Simulation summary

formula, space group, theory, result
calcium metavanadate (CaV2O6), C2/m, DFT-r2SCAN, electronic dielectric permittivity εel (r2SCAN meta-GGA) 3.74
TlAs4O6Br, P6/mmm, vdW-DF3-opt2, magnetic moment per atom 0.00 μB/atom
NdCuO2, P63/mmc, DFT-r2SCAN, formation energy -2.44 eV per atom
"GaAs with 10^19.3 beryllium dopant atoms per cubic centimetre, synthesized at 500 °C with the anion share set to 1", -, VASP (PBEsol with hybrid band edges), log10 hole carrier concentration (cm-3) 19.27; dopant chemical potential relative to saturation 0.0985 eV
ReTeS, F-43m, r2SCAN+rVV10, equilibrium crystal shape (ECS) flatness 1; particle elongation (Gibbs–Wulff construction) 1; energy of formation of a 5 nm nanocrystal -0.294 eV per atom
WTc2Si (110) surface, Fm-3m, r2SCAN+rVV10, vacuum work function 4.75 eV
sodium lanthanum sulfide (NaLaS2), P2/m, an optimally tuned hybrid (PBE-based), optimally tuned αSR 34.5 %; spread of the Wannier function used for tuning 2.27 Å²
NiAs-type PtBi, P63/mmc, r2SCAN+rVV10, magnetic moment per atom 0.00 μB/atom